Simulation summary

Sr,Nb-codoped polar orthorhombic ZrO<sub>2</sub> (Pca2₁) with 3.12% Sr and 6.25% Nb on the cation sites, stress-free, one quasi-random Zr29Nb2SrO64 cell, uniform polarization reversal with oxygen crossing the cation planes, through Pbcm by r²SCAN+rVV10 (remark: this method missed its lab check; real films switch at far lower fields) => forward intrinsic coercive field (maximum-slope estimate from the switching path) 13.8 MV/cm, intrinsic coercive field from the maximum slope of the switching path, backward 14.3 MV/cm
Ge,Ce-codoped polar orthorhombic Hf<sub>0.5</sub>Zr<sub>0.5</sub>O<sub>2</sub> (Pca2₁) with 3.12% Ge and 3.12% Ce on the cation sites, stress-free, one quasi-random Hf15Zr15GeCeO64 cell, uniform polarization reversal with the polar and spacer layers swapping roles by DFT (PBEsol) (remark: the same calculation in r2SCAN+rVV10 missed its lab check; another path to the same state is lower; real films switch at far lower fields) => forward intrinsic coercive field (maximum-slope estimate from the switching path) 14.3 MV/cm, intrinsic coercive field from the maximum slope of the switching path, backward 13.9 MV/cm
wurtzite BeO with Mg on 25% of the cation sites, stress-free, one quasi-random Be36Mg12O48 cell, uniform polarization reversal through the layered hexagonal structure by r²SCAN+rVV10 (remark: this method missed its lab check; real films switch at far lower fields) => forward intrinsic coercive field (maximum-slope estimate from the switching path) 38.1 MV/cm, intrinsic coercive field from the maximum slope of the switching path, backward 35.8 MV/cm
polar orthorhombic (Pca21) HfO2 with La on 6.25% of the cation sites and Ta on 6.25% of the cation sites, (001) film at -2% biaxial strain, one quasi-random Hf28La2Ta2O64 cell, uniform polarization reversal with oxygen crossing the cation planes, through Pbcm by DFT (PBEsol) (remark: the same calculation in r2SCAN+rVV10 missed its lab check; real films switch at far lower fields) => forward intrinsic coercive field (maximum-slope estimate from the switching path) 18.2 MV/cm, intrinsic coercive field from the maximum slope of the switching path, backward 16.6 MV/cm